Computed values

With DFT (PBE), we obtain for trigonal InScNP in P3m1, trigonal a formation enthalpy of -0.64 eV atom⁻¹.